Computed values

When RuO4 adsorbed on a full inhibitor layer of methanesulfonic acid (bound by MeSO3H + OH* → CH3SO3* + H2O; 3.4 per nm²) on amorphous SiO2 surface with an OH density of 4.1 nm⁻² (1.45 nm² supercell, gas pressure 10 Pa) is calculated with transition-state theory on optB88-vdW//r2SCAN+rVV10 (remark: not checked against measurements; one patch of a glass that a learned potential made; the slab has a lower form; with estimated vibrations), the log10 of the equilibrium fractional coverage by the intact molecule, ignoring reactions (250 °C) is -6.6.